Relaxed structures from a DFT study of these cases:
- a 2-atom Nb cluster on hydroxylated α-Al2O3(0001), with 15.3 bridging OH per nm²
- a single Nb adatom on hydroxylated α-Al2O3(0001), with 15.3 bridging OH per nm²
- a 3-atom Nb cluster on hydroxylated α-Al2O3(0001), with 15.3 bridging OH per nm²
- a 4-atom Nb cluster on hydroxylated α-Al2O3(0001), with 15.3 bridging OH per nm²
- a 5-atom Nb cluster on hydroxylated α-Al2O3(0001), with 15.3 bridging OH per nm²
- a 6-atom Nb cluster on hydroxylated α-Al2O3(0001), with 15.3 bridging OH per nm²

They can include metastable forms and reference structures, such as a clean host or a free molecule. Learned potentials proposed many of the starting structures, and made any amorphous part.

A slab (Al49H21Nb5O84, net moment 1 μB), relaxed in r2SCAN+rVV10 with the first 35 atoms held:
159
Lattice="12.5758 0 0 -6.2879 10.891 0 0 0 26" pbc="T T F"
Al 0.001 0 2
Al 8.085 1.556 2
Al 3.594 3.112 2
Al -0.897 4.668 2
Al 7.187 6.224 2
Al 2.696 7.78 2
Al -1.796 9.336 2
O 11.002 0.59 2.137
O 1.299 1.069 2.137
O 3.871 1.453 2.137
O 6.511 2.146 2.137
O 9.383 2.625 2.137
O -0.621 3.009 2.137
O 2.019 3.702 2.137
O 4.892 4.181 2.137
O 7.464 4.565 2.137
O -2.472 5.258 2.137
O 0.401 5.737 2.137
O 2.972 6.121 2.137
O 5.612 6.814 2.137
O -4.091 7.293 2.137
O -1.519 7.677 2.137
O 1.121 8.369 2.137
O 3.994 8.848 2.137
O 6.565 9.233 2.137
O -3.37 9.925 2.137
O -0.498 10.404 2.137
O 2.074 10.788 2.137
Al 5.39 1.038 3.002
Al 0.899 2.594 3.002
Al 8.984 4.149 3.002
Al 4.492 5.705 3.002
Al 0.001 7.261 3.002
Al -4.49 8.817 3.002
Al 3.594 10.373 3.002
Al 2.695 0.52 3.282
Al 10.78 2.076 3.282
Al 6.289 3.63 3.281
Al 1.796 5.185 3.281
Al -2.693 6.742 3.282
Al 5.392 8.299 3.277
Al 0.898 9.855 3.28
O 4.276 0.066 4.282
O 6.789 0.559 4.281
O 9.591 0.931 4.279
O -0.212 1.624 4.275
O 2.299 2.116 4.28
O 5.106 2.488 4.28
O 7.868 3.178 4.284
O 10.382 3.67 4.281
O 0.616 4.046 4.28
O 3.378 4.731 4.279
O 5.89 5.226 4.279
O 8.7 5.601 4.281
O -1.115 6.29 4.281
O 1.396 6.786 4.276
O 4.211 7.155 4.276
O 6.973 7.841 4.28
O -3.092 8.337 4.282
O -0.284 8.713 4.282
O 2.477 9.401 4.273
O 4.992 9.892 4.274
O -4.774 10.267 4.276
Al 0.001 0.004 5.146
Al 7.19 6.219 5.148
Al 2.695 7.779 5.13
Al 8.082 1.556 5.159
Al 3.594 3.108 5.155
Al -0.896 4.667 5.157
Al -1.795 9.337 5.155
Al 5.386 1.041 5.615
Al 0.898 2.593 5.618
Al 8.984 4.145 5.617
Al 4.487 5.696 5.604
Al -0.005 7.262 5.615
Al -4.484 8.818 5.609
Al 3.59 10.383 5.606
O 11.196 0.489 6.433
O 2.957 6.338 6.44
O 3.79 8.737 6.447
O 6.569 9.444 6.45
O 8.357 0.1 6.477
O 1.117 0.957 6.465
O 3.869 1.676 6.47
O 6.696 2.029 6.474
O 9.195 2.509 6.468
O -0.619 3.233 6.469
O 2.205 3.592 6.477
O 4.709 4.072 6.464
O 7.463 4.79 6.467
O -2.29 5.146 6.469
O 0.21 5.632 6.463
O 5.803 6.701 6.47
O 8.296 7.193 6.486
O -1.519 7.903 6.47
O 1.303 8.275 6.473
O -3.184 9.814 6.469
O -0.686 10.302 6.47
Al 5.388 8.311 7.33
Al 2.693 0.514 7.406
Al 10.786 2.067 7.396
Al 6.29 3.63 7.399
Al 1.777 5.182 7.402
Al -2.68 6.743 7.405
Al 0.88 9.856 7.39
Al 12.556 0.013 7.716
Al 8.073 1.577 7.737
Al 3.58 3.124 7.727
Al -0.927 4.679 7.734
Al 7.196 6.236 7.72
Al 2.671 7.769 7.678
Al -1.822 9.355 7.729
O 9.616 1.083 8.546
O 3.213 4.691 8.545
H 4.322 6.312 8.483
O 4.247 7.289 8.535
O 5.104 9.759 8.487
O 6.963 0.425 8.615
O -0.428 1.524 8.622
O 2.448 1.998 8.615
O 5.118 2.666 8.582
O 7.656 3.099 8.625
O 10.515 3.548 8.597
O 0.607 4.23 8.602
O 6.048 5.144 8.614
O 8.72 5.772 8.575
O -1.318 6.208 8.627
O 1.547 6.679 8.576
O -2.944 8.226 8.615
O -0.268 8.892 8.582
H 3.07 9.94 8.585
O -4.775 10.418 8.561
O -2.218 10.875 8.63
H 4.814 0.609 8.658
H 0.323 2.137 8.689
H 8.419 3.7 8.669
H -0.556 6.811 8.663
O 6.732 7.739 8.695
O 2.358 9.275 8.711
H 7.452 8.397 8.753
H 7.287 0.224 9.497
H 9.841 1.092 9.481
H 2.795 1.706 9.461
H 5.286 2.907 9.493
H -1.744 3.266 9.458
H 0.713 4.563 9.498
H 3.125 4.827 9.505
H 6.365 4.859 9.477
H 8.895 5.972 9.495
H 1.811 6.562 9.517
H -2.587 7.961 9.466
H -0.171 9.167 9.496
H 5.067 9.768 9.495
H -4.668 10.604 9.495
Nb 5.169 7.668 10.571
Nb 2.931 8.705 10.984
Nb 3.27 6.335 11.975
Nb 4.87 9.884 12.01
Nb 4.403 7.872 13.244

A slab (Al49H21Nb5O84, net moment 1 μB), relaxed in r2SCAN+rVV10 with the first 35 atoms held:
159
Lattice="12.5758 0 0 -6.2879 10.891 0 0 0 26" pbc="T T F"
Al 0.001 0 2
Al 8.085 1.556 2
Al 3.594 3.112 2
Al -0.897 4.668 2
Al 7.187 6.224 2
Al 2.696 7.78 2
Al -1.796 9.336 2
O 11.002 0.59 2.137
O 1.299 1.069 2.137
O 3.871 1.453 2.137
O 6.511 2.146 2.137
O 9.383 2.625 2.137
O -0.621 3.009 2.137
O 2.019 3.702 2.137
O 4.892 4.181 2.137
O 7.464 4.565 2.137
O -2.472 5.258 2.137
O 0.401 5.737 2.137
O 2.972 6.121 2.137
O 5.612 6.814 2.137
O -4.091 7.293 2.137
O -1.519 7.677 2.137
O 1.121 8.369 2.137
O 3.994 8.848 2.137
O 6.565 9.233 2.137
O -3.37 9.925 2.137
O -0.498 10.404 2.137
O 2.074 10.788 2.137
Al 5.39 1.038 3.002
Al 0.899 2.594 3.002
Al 8.984 4.149 3.002
Al 4.492 5.705 3.002
Al 0.001 7.261 3.002
Al -4.49 8.817 3.002
Al 3.594 10.373 3.002
Al 2.696 0.518 3.282
Al 10.781 2.075 3.277
Al 6.287 3.631 3.279
Al 1.799 5.188 3.281
Al -2.693 6.745 3.282
Al 5.39 8.298 3.282
Al 0.898 9.852 3.282
O 4.273 0.064 4.283
O 6.784 0.559 4.276
O 9.598 0.937 4.277
O -0.212 1.621 4.279
O 2.298 2.114 4.28
O 5.106 2.488 4.28
O 7.866 3.179 4.275
O 10.382 3.67 4.277
O 0.617 4.045 4.274
O 3.377 4.735 4.279
O 5.891 5.225 4.279
O 8.695 5.598 4.285
O -1.114 6.291 4.279
O 1.401 6.785 4.281
O 4.209 7.156 4.279
O 6.971 7.845 4.285
O -3.093 8.334 4.283
O -0.282 8.712 4.281
O 2.479 9.401 4.28
O 4.991 9.893 4.277
O -4.773 10.267 4.281
Al 8.078 1.554 5.134
Al -0.894 4.671 5.141
Al -6.284 10.885 5.147
Al 3.597 3.114 5.152
Al 7.179 6.223 5.156
Al 2.699 7.78 5.158
Al -1.795 9.332 5.16
Al 5.381 1.033 5.618
Al 0.913 2.592 5.604
Al 8.974 4.163 5.601
Al 4.489 5.712 5.613
Al 0.007 7.268 5.619
Al -4.493 8.809 5.622
Al 3.586 10.365 5.61
O 8.349 0.124 6.444
O 11.195 0.488 6.448
O -0.608 3.229 6.448
O 1.112 0.967 6.477
O 3.864 1.676 6.466
O 6.691 2.047 6.467
O 9.179 2.538 6.458
O 2.205 3.594 6.463
O 4.696 4.075 6.46
O 7.451 4.763 6.48
O -2.277 5.14 6.46
O 0.231 5.627 6.459
O 2.975 6.35 6.467
O 5.8 6.701 6.468
O 8.304 7.165 6.473
O -1.516 7.896 6.47
O 1.308 8.267 6.479
O 3.811 8.74 6.463
O 6.561 9.457 6.468
O -3.19 9.806 6.473
O -0.69 10.295 6.468
Al 10.78 2.09 7.297
Al 2.704 0.512 7.407
Al 6.24 3.616 7.385
Al 1.819 5.195 7.404
Al -2.677 6.728 7.394
Al 5.394 8.303 7.415
Al 0.88 9.858 7.418
Al 0 0.025 7.722
Al 8.07 1.553 7.691
Al 3.548 3.125 7.725
Al -0.858 4.684 7.709
Al 7.17 6.234 7.726
Al 2.685 7.805 7.734
Al -1.831 9.339 7.739
O 9.658 1.151 8.529
H 9.811 0.187 8.589
O 6.945 0.463 8.586
O -0.44 1.566 8.647
O 2.426 1.999 8.607
O 5.087 2.657 8.576
O -1.977 3.525 8.595
O 0.653 4.201 8.559
O 3.184 4.655 8.621
O 6.046 5.096 8.601
H 3.94 5.265 8.648
O 8.721 5.672 8.564
O -1.316 6.183 8.608
O 1.555 6.671 8.611
O 4.222 7.338 8.583
O 6.765 7.75 8.624
O -2.962 8.187 8.6
O -0.299 8.899 8.611
O 2.305 9.358 8.561
O 5.124 9.827 8.573
O -4.767 10.44 8.575
O -2.229 10.866 8.631
H 4.819 0.58 8.676
H 0.32 2.18 8.677
O 7.654 3.049 8.706
H 8.188 3.863 8.659
H -0.579 6.811 8.696
H 7.511 8.37 8.684
H 9.833 4.088 8.783
H 7.223 0.367 9.529
H 2.765 1.745 9.468
H 5.195 2.935 9.488
H 0.744 4.393 9.494
H 6.317 4.931 9.511
H 8.842 5.809 9.521
H 1.888 6.389 9.467
H 4.41 7.552 9.498
H -2.654 7.92 9.47
H -0.198 9.226 9.509
H 2.208 9.495 9.518
H 5.268 9.675 9.512
H -4.602 10.627 9.499
Nb 10.543 2.074 10.491
Nb 8.127 2.61 11.035
Nb 8.971 0.355 11.914
Nb 9.823 4.159 11.987
Nb 9.905 2.068 13.155

A slab (Al49H21Nb5O84, net moment 1 μB), relaxed in r2SCAN+rVV10 with the first 35 atoms held:
159
Lattice="12.5758 0 0 -6.2879 10.891 0 0 0 26" pbc="T T F"
Al 0.001 0 2
Al 8.085 1.556 2
Al 3.594 3.112 2
Al -0.897 4.668 2
Al 7.187 6.224 2
Al 2.696 7.78 2
Al -1.796 9.336 2
O 11.002 0.59 2.137
O 1.299 1.069 2.137
O 3.871 1.453 2.137
O 6.511 2.146 2.137
O 9.383 2.625 2.137
O -0.621 3.009 2.137
O 2.019 3.702 2.137
O 4.892 4.181 2.137
O 7.464 4.565 2.137
O -2.472 5.258 2.137
O 0.401 5.737 2.137
O 2.972 6.121 2.137
O 5.612 6.814 2.137
O -4.091 7.293 2.137
O -1.519 7.677 2.137
O 1.121 8.369 2.137
O 3.994 8.848 2.137
O 6.565 9.233 2.137
O -3.37 9.925 2.137
O -0.498 10.404 2.137
O 2.074 10.788 2.137
Al 5.39 1.038 3.002
Al 0.899 2.594 3.002
Al 8.984 4.149 3.002
Al 4.492 5.705 3.002
Al 0.001 7.261 3.002
Al -4.49 8.817 3.002
Al 3.594 10.373 3.002
Al 2.697 0.519 3.284
Al 10.781 2.074 3.281
Al 6.287 3.629 3.279
Al 1.798 5.188 3.283
Al -2.692 6.745 3.279
Al 5.389 8.3 3.278
Al 0.898 9.853 3.285
O 4.278 0.066 4.283
O 6.789 0.559 4.282
O 9.599 0.934 4.282
O -0.215 1.622 4.284
O 2.299 2.114 4.279
O 5.109 2.488 4.282
O 7.872 3.172 4.278
O 10.383 3.67 4.281
O 0.615 4.044 4.281
O 3.377 4.734 4.279
O 5.889 5.227 4.267
O 8.703 5.598 4.273
O -1.115 6.289 4.282
O 1.397 6.783 4.281
O 4.206 7.157 4.279
O 6.968 7.849 4.266
O -3.09 8.34 4.276
O -0.285 8.711 4.284
O 2.479 9.402 4.284
O 4.993 9.894 4.28
O -4.776 10.267 4.281
Al 8.086 1.553 5.147
Al -0.895 4.67 5.147
Al 7.184 6.228 5.112
Al 3.594 3.111 5.155
Al 2.693 7.777 5.159
Al -1.796 9.333 5.164
Al -6.286 10.889 5.158
Al 5.387 1.034 5.62
Al 0.903 2.589 5.616
Al 8.989 4.152 5.603
Al 4.485 5.712 5.61
Al -0.004 7.266 5.622
Al -4.489 8.825 5.608
Al 3.593 10.367 5.614
O 7.446 4.762 6.428
O 5.807 6.708 6.45
O 8.295 7.181 6.427
O 8.363 0.125 6.469
O 11.188 0.474 6.468
O 1.115 0.957 6.47
O 3.874 1.679 6.472
O 6.698 2.036 6.484
O 9.2 2.528 6.478
O -0.624 3.231 6.467
O 2.205 3.589 6.467
O 4.699 4.078 6.455
O -2.279 5.141 6.477
O 0.218 5.633 6.476
O 2.971 6.346 6.464
O -1.523 7.889 6.481
O 1.307 8.258 6.474
O 3.809 8.739 6.471
O 6.566 9.444 6.474
O -3.18 9.816 6.462
O -0.677 10.296 6.476
Al 2.704 0.513 7.404
Al 10.789 2.069 7.379
Al 6.255 3.637 7.376
Al 1.815 5.189 7.402
Al -2.721 6.739 7.407
Al 5.387 8.289 7.398
Al 0.901 9.849 7.405
Al 7.206 6.207 7.632
Al 12.561 0.017 7.736
Al 8.078 1.561 7.714
Al 3.569 3.126 7.733
Al -0.881 4.684 7.706
Al 2.678 7.798 7.74
Al -1.813 9.347 7.745
H 8.39 3.811 8.485
O 6.957 0.463 8.634
O 9.62 1.133 8.576
O -0.426 1.555 8.613
O 2.443 1.998 8.609
O 5.122 2.696 8.589
O 7.7 3.127 8.627
O 0.641 4.21 8.562
O 3.179 4.655 8.619
O 6.056 5.153 8.583
O 8.698 5.787 8.552
O 1.551 6.668 8.616
O 4.231 7.326 8.563
O 6.819 7.738 8.643
O -2.966 8.23 8.569
H 7.556 8.382 8.596
O -0.27 8.881 8.583
O 2.278 9.328 8.627
O 5.149 9.77 8.602
O -4.764 10.431 8.57
O -2.218 10.874 8.63
H 4.818 0.599 8.686
H 0.34 2.154 8.651
O -2.018 3.606 8.668
H 3.934 5.265 8.657
O -1.338 6.168 8.678
H 3.041 9.928 8.658
H -0.617 6.817 8.771
H 7.337 0.141 9.457
H 9.823 1.342 9.493
H 2.781 1.743 9.47
H 5.236 2.973 9.51
H -1.608 3.206 9.453
H 0.803 4.395 9.488
H 6.198 4.777 9.522
H 1.907 6.399 9.468
H 4.418 7.423 9.501
H -2.872 7.976 9.5
H -0.131 9.101 9.504
H 5.426 9.534 9.491
H -4.582 10.608 9.493
Nb -2.922 5.268 10.397
Nb 7.477 6.286 10.477
Nb 7.971 3.396 10.936
H -3.511 6.861 11.48
Nb 6.174 4.748 12.125
Nb 8.406 5.142 12.752

A slab (Al49H21Nb5O84, net moment 1 μB), relaxed in PBEsol with the first 35 atoms held:
159
Lattice="12.5758 0 0 -6.2879 10.891 0 0 0 26" pbc="T T F"
Al 0.001 0 2
Al 8.085 1.556 2
Al 3.594 3.112 2
Al -0.897 4.668 2
Al 7.187 6.224 2
Al 2.696 7.78 2
Al -1.796 9.336 2
O 11.002 0.59 2.137
O 1.299 1.069 2.137
O 3.871 1.453 2.137
O 6.511 2.146 2.137
O 9.383 2.625 2.137
O -0.621 3.009 2.137
O 2.019 3.702 2.137
O 4.892 4.181 2.137
O 7.464 4.565 2.137
O -2.472 5.258 2.137
O 0.401 5.737 2.137
O 2.972 6.121 2.137
O 5.612 6.814 2.137
O -4.091 7.293 2.137
O -1.519 7.677 2.137
O 1.121 8.369 2.137
O 3.994 8.848 2.137
O 6.565 9.233 2.137
O -3.37 9.925 2.137
O -0.498 10.404 2.137
O 2.074 10.788 2.137
Al 5.39 1.038 3.002
Al 0.899 2.594 3.002
Al 8.984 4.149 3.002
Al 4.492 5.705 3.002
Al 0.001 7.261 3.002
Al -4.49 8.817 3.002
Al 3.594 10.373 3.002
Al 2.698 0.518 3.291
Al 10.777 2.076 3.293
Al 6.289 3.63 3.293
Al 1.797 5.187 3.295
Al -2.691 6.742 3.294
Al 5.39 8.298 3.29
Al 0.898 9.855 3.294
O 4.276 0.065 4.289
O 6.788 0.558 4.288
O 9.594 0.935 4.289
O -0.217 1.619 4.292
O 2.292 2.109 4.289
O 5.101 2.488 4.286
O 7.865 3.186 4.288
O 10.378 3.669 4.288
O 0.617 4.042 4.291
O 3.375 4.732 4.291
O 5.889 5.226 4.288
O 8.701 5.603 4.286
O -1.109 6.29 4.292
O 1.403 6.779 4.297
O 4.211 7.155 4.289
O 6.97 7.85 4.288
O -3.089 8.336 4.286
O -0.272 8.708 4.291
O 2.476 9.404 4.291
O 4.986 9.895 4.284
O -4.77 10.271 4.286
Al 8.077 1.562 5.174
Al 3.588 3.108 5.164
Al -0.899 4.668 5.172
Al 7.191 6.228 5.161
Al 2.699 7.781 5.171
Al -1.785 9.329 5.165
Al 6.287 10.884 5.156
Al 5.389 1.033 5.624
Al 0.89 2.592 5.617
Al 8.979 4.163 5.623
Al 4.494 5.702 5.618
Al 0.014 7.252 5.642
Al -4.483 8.817 5.616
Al 3.578 10.378 5.613
O 8.363 0.129 6.494
O 11.167 0.495 6.494
O 1.115 0.968 6.508
O 3.864 1.661 6.486
O 6.683 2.058 6.466
O 9.161 2.523 6.48
O -0.643 3.221 6.473
O 2.207 3.563 6.495
O 4.71 4.071 6.482
O 7.459 4.812 6.487
O -2.286 5.157 6.476
O 0.227 5.61 6.502
O 2.978 6.325 6.483
O 5.807 6.706 6.481
O 8.31 7.19 6.48
O -1.503 7.897 6.491
O 1.326 8.254 6.514
O 3.813 8.743 6.473
O 6.556 9.47 6.455
O -3.177 9.806 6.479
O -0.681 10.29 6.474
Al 2.714 0.487 7.42
Al 10.705 2.088 7.395
Al 6.294 3.663 7.401
Al 1.819 5.159 7.425
Al -2.675 6.747 7.438
Al 5.405 8.301 7.377
Al 0.906 9.866 7.429
Al -0.019 0.044 7.739
Al 3.627 3.064 7.749
Al 7.204 6.273 7.749
Al 7.998 1.615 7.784
Al -0.937 4.676 7.763
Al 2.707 7.745 7.763
Al -1.772 9.341 7.753
H 0.122 2.46 8.422
H -4.687 9.377 8.478
H 4.143 9.824 8.534
O 4.12 0.005 8.603
H 9.427 0.151 8.568
O 6.934 0.425 8.629
O -0.413 1.637 8.601
O 5.179 2.679 8.578
O 7.646 3.175 8.635
O 10.455 3.548 8.574
O 0.633 4.097 8.58
O 8.713 5.771 8.607
O 1.572 6.622 8.648
O 4.26 7.428 8.644
O 6.827 7.849 8.558
O -2.932 8.239 8.621
O -0.232 8.887 8.635
O 2.425 9.387 8.582
O 5.132 9.783 8.615
O -4.772 10.366 8.607
H 5.984 0.692 8.689
O 9.55 1.125 8.705
O 2.494 1.952 8.725
H 1.701 2.544 8.734
H 8.448 3.754 8.659
O 3.16 4.565 8.659
O 5.969 5.213 8.657
O -1.311 6.197 8.661
H -0.554 6.824 8.733
H 4.004 5.046 8.761
H 4.7 6.58 8.852
H 3.765 0.003 9.549
H 5.302 2.75 9.537
H 10.592 3.292 9.53
H 6.336 4.872 9.493
H 8.921 5.964 9.533
H 1.885 6.346 9.526
H -2.673 8.031 9.535
H 6.624 8.03 9.513
H -0.121 9.299 9.51
H 0.714 4.17 9.568
H 2.384 9.473 9.58
Nb -0.295 1.667 10.911
Nb 5.152 9.963 10.887
Nb -4.9 10.423 10.884
Nb 10.029 0.775 11.005
Nb 2.165 1.575 11.022

A slab (Al49H21Nb5O84, net moment 1 μB), relaxed in rev-vdW-DF2 with the first 35 atoms held:
159
Lattice="12.5758 0 0 -6.2879 10.891 0 0 0 26" pbc="T T F"
Al 0.001 0 2
Al 8.085 1.556 2
Al 3.594 3.112 2
Al -0.897 4.668 2
Al 7.187 6.224 2
Al 2.696 7.78 2
Al -1.796 9.336 2
O 11.002 0.59 2.137
O 1.299 1.069 2.137
O 3.871 1.453 2.137
O 6.511 2.146 2.137
O 9.383 2.625 2.137
O -0.621 3.009 2.137
O 2.019 3.702 2.137
O 4.892 4.181 2.137
O 7.464 4.565 2.137
O -2.472 5.258 2.137
O 0.401 5.737 2.137
O 2.972 6.121 2.137
O 5.612 6.814 2.137
O -4.091 7.293 2.137
O -1.519 7.677 2.137
O 1.121 8.369 2.137
O 3.994 8.848 2.137
O 6.565 9.233 2.137
O -3.37 9.925 2.137
O -0.498 10.404 2.137
O 2.074 10.788 2.137
Al 5.39 1.038 3.002
Al 0.899 2.594 3.002
Al 8.984 4.149 3.002
Al 4.492 5.705 3.002
Al 0.001 7.261 3.002
Al -4.49 8.817 3.002
Al 3.594 10.373 3.002
Al 2.697 0.518 3.299
Al 10.777 2.076 3.301
Al 6.289 3.63 3.301
Al 1.797 5.187 3.302
Al -2.691 6.742 3.301
Al 5.39 8.298 3.298
Al 0.898 9.854 3.302
O 4.274 0.065 4.298
O 6.789 0.559 4.298
O 9.595 0.936 4.3
O -0.219 1.617 4.304
O 2.293 2.108 4.299
O 5.101 2.49 4.296
O 7.865 3.185 4.299
O 10.381 3.669 4.297
O 0.616 4.043 4.3
O 3.374 4.731 4.301
O 5.891 5.226 4.299
O 8.7 5.604 4.296
O -1.11 6.289 4.301
O 1.404 6.779 4.304
O 4.211 7.157 4.3
O 6.969 7.849 4.298
O -3.088 8.336 4.296
O -0.274 8.71 4.3
O 2.476 9.402 4.301
O 4.989 9.894 4.296
O -4.772 10.272 4.297
Al 8.079 1.561 5.189
Al 3.588 3.108 5.177
Al -0.899 4.668 5.185
Al 7.191 6.228 5.176
Al 2.699 7.78 5.184
Al -1.787 9.33 5.179
Al 6.287 10.884 5.172
Al 5.39 1.035 5.64
Al 0.89 2.593 5.633
Al 8.98 4.162 5.64
Al 4.495 5.702 5.636
Al -4.484 8.817 5.633
Al 3.579 10.377 5.631
Al 0.012 7.254 5.656
O 8.363 0.125 6.514
O 11.166 0.491 6.518
O 1.115 0.969 6.529
O 3.863 1.661 6.504
O 6.683 2.058 6.489
O 9.168 2.523 6.499
O -0.64 3.218 6.496
O 2.206 3.566 6.515
O 4.712 4.072 6.505
O 7.46 4.809 6.507
O -2.286 5.159 6.495
O 0.229 5.614 6.516
O 2.977 6.325 6.503
O 5.805 6.707 6.503
O 8.31 7.191 6.502
O -1.506 7.897 6.51
O 1.321 8.256 6.53
O 3.813 8.745 6.499
O 6.557 9.466 6.482
O -3.182 9.81 6.501
O -0.682 10.291 6.494
Al 2.71 0.493 7.446
Al 10.71 2.084 7.425
Al 6.297 3.661 7.431
Al 1.819 5.163 7.446
Al 5.404 8.3 7.409
Al -2.676 6.747 7.464
Al 0.902 9.868 7.451
Al -0.017 0.037 7.766
Al 8.006 1.613 7.809
Al 3.63 3.067 7.771
Al -0.934 4.678 7.785
Al 7.205 6.266 7.774
Al 2.702 7.749 7.785
Al -1.775 9.342 7.777
H 0.133 2.421 8.47
H -4.662 9.397 8.536
O 4.119 0.008 8.627
H 9.445 0.162 8.622
O -0.415 1.618 8.645
O 5.175 2.674 8.612
O 10.465 3.55 8.603
O 0.634 4.115 8.611
O 8.715 5.77 8.639
O 6.826 7.837 8.594
O 2.411 9.38 8.617
H 4.166 9.833 8.612
O 6.94 0.427 8.66
H 6 0.707 8.739
O 9.552 1.135 8.735
O 7.651 3.169 8.664
H 8.445 3.75 8.705
O 3.157 4.564 8.688
O 5.979 5.205 8.692
O -1.306 6.197 8.688
O 1.57 6.629 8.678
O 4.253 7.427 8.668
O -2.936 8.244 8.652
O -0.238 8.889 8.665
O 5.149 9.783 8.669
O -4.772 10.38 8.653
O 2.491 1.963 8.752
H 1.704 2.554 8.757
H 3.989 5.048 8.829
H -0.551 6.819 8.775
H 4.678 6.581 8.898
H 6.334 4.878 9.538
H 6.613 7.967 9.547
H 3.795 0.009 9.578
H 5.287 2.757 9.572
H 10.586 3.319 9.563
H 0.713 4.237 9.589
H 8.913 5.956 9.569
H 1.871 6.37 9.566
H -2.685 8.036 9.569
H -0.138 9.282 9.55
H 2.307 9.427 9.603
Nb -0.285 1.705 11.031
Nb 5.157 9.984 11.012
Nb -4.877 10.447 10.98
Nb 10.027 0.796 11.114
Nb 2.198 1.609 11.091

A slab (Al49H21Nb5O84, net moment 1 μB), relaxed in PBEsol with the first 35 atoms held:
159
Lattice="12.5758 0 0 -6.2879 10.891 0 0 0 26" pbc="T T F"
Al 0.001 0 2
Al 8.085 1.556 2
Al 3.594 3.112 2
Al -0.897 4.668 2
Al 7.187 6.224 2
Al 2.696 7.78 2
Al -1.796 9.336 2
O 11.002 0.59 2.137
O 1.299 1.069 2.137
O 3.871 1.453 2.137
O 6.511 2.146 2.137
O 9.383 2.625 2.137
O -0.621 3.009 2.137
O 2.019 3.702 2.137
O 4.892 4.181 2.137
O 7.464 4.565 2.137
O -2.472 5.258 2.137
O 0.401 5.737 2.137
O 2.972 6.121 2.137
O 5.612 6.814 2.137
O -4.091 7.293 2.137
O -1.519 7.677 2.137
O 1.121 8.369 2.137
O 3.994 8.848 2.137
O 6.565 9.233 2.137
O -3.37 9.925 2.137
O -0.498 10.404 2.137
O 2.074 10.788 2.137
Al 5.39 1.038 3.002
Al 0.899 2.594 3.002
Al 8.984 4.149 3.002
Al 4.492 5.705 3.002
Al 0.001 7.261 3.002
Al -4.49 8.817 3.002
Al 3.594 10.373 3.002
Al 2.695 0.52 3.294
Al 10.78 2.076 3.294
Al 6.289 3.63 3.294
Al 1.796 5.185 3.293
Al -2.693 6.742 3.294
Al 5.392 8.299 3.289
Al 0.898 9.855 3.292
O 4.274 0.068 4.291
O 6.787 0.557 4.291
O 9.594 0.931 4.288
O -0.213 1.627 4.285
O 2.297 2.113 4.29
O 5.109 2.488 4.29
O 7.867 3.18 4.293
O 10.38 3.668 4.29
O 0.619 4.045 4.29
O 3.377 4.732 4.288
O 5.889 5.224 4.289
O 8.704 5.601 4.291
O -1.116 6.291 4.291
O 1.394 6.784 4.286
O 4.214 7.154 4.286
O 6.972 7.843 4.29
O -3.094 8.335 4.292
O -0.282 8.713 4.291
O 2.475 9.403 4.283
O 4.99 9.889 4.284
O -4.772 10.267 4.286
Al 2.695 7.779 5.143
Al 0.001 0.004 5.159
Al 8.082 1.555 5.172
Al 3.594 3.108 5.168
Al -0.895 4.666 5.17
Al 7.191 6.219 5.161
Al -1.795 9.337 5.168
Al 5.385 1.042 5.627
Al 0.898 2.593 5.631
Al 8.985 4.144 5.629
Al 4.486 5.696 5.617
Al -0.006 7.262 5.627
Al -4.486 8.818 5.622
Al 3.589 10.381 5.619
O 8.357 0.102 6.496
O 11.196 0.489 6.452
O 1.116 0.956 6.485
O 3.867 1.677 6.488
O 6.696 2.028 6.495
O 9.196 2.507 6.486
O -0.619 3.234 6.487
O 2.205 3.592 6.498
O 4.71 4.072 6.483
O 7.463 4.791 6.484
O -2.289 5.146 6.488
O 0.21 5.631 6.483
O 2.953 6.337 6.456
O 5.805 6.7 6.489
O 8.296 7.194 6.506
O -1.519 7.905 6.486
O 1.302 8.277 6.492
O 3.787 8.735 6.466
O 6.567 9.444 6.469
O -3.186 9.814 6.489
O -0.688 10.303 6.488
Al 2.691 0.514 7.427
Al 10.787 2.066 7.416
Al 6.291 3.631 7.419
Al 1.776 5.182 7.428
Al -2.678 6.744 7.424
Al 5.385 8.309 7.357
Al 0.878 9.857 7.411
Al 12.552 0.012 7.745
Al 7.197 6.238 7.746
Al 2.666 7.767 7.706
Al 8.072 1.578 7.766
Al 3.578 3.124 7.754
Al -0.929 4.679 7.761
Al -1.825 9.357 7.756
H 4.304 6.272 8.506
O 5.086 9.759 8.515
O 9.62 1.065 8.571
O 5.121 2.65 8.61
O 10.505 3.545 8.629
O 0.61 4.215 8.633
O 3.227 4.706 8.57
O 8.725 5.756 8.603
O 1.53 6.678 8.61
O 4.247 7.27 8.56
O -0.266 8.883 8.611
H 3.097 9.949 8.61
O -4.775 10.396 8.59
O 6.958 0.42 8.652
H 4.828 0.63 8.675
O -0.424 1.533 8.655
O 2.44 1.994 8.65
H 0.34 2.155 8.704
O 7.66 3.109 8.657
H 8.44 3.715 8.685
O 6.046 5.141 8.652
O -1.312 6.217 8.659
H -0.532 6.823 8.676
O 6.73 7.742 8.737
O -2.946 8.22 8.652
O 2.367 9.28 8.749
O -2.215 10.885 8.663
H 7.447 8.427 8.788
H 7.342 0.187 9.514
H 9.859 1.076 9.513
H 2.841 1.667 9.473
H 5.288 2.931 9.521
H -1.706 3.229 9.472
H 0.726 4.578 9.528
H 6.425 4.826 9.49
H 3.137 4.867 9.543
H 8.903 6 9.521
H -2.524 7.917 9.473
H -0.169 9.2 9.522
H 5.067 9.739 9.544
H -4.677 10.62 9.528
H 1.831 6.567 9.562
Nb 5.162 7.639 10.575
Nb 2.934 8.672 10.978
Nb 3.257 6.306 11.937
Nb 4.876 9.823 12.012
Nb 4.366 7.83 13.239
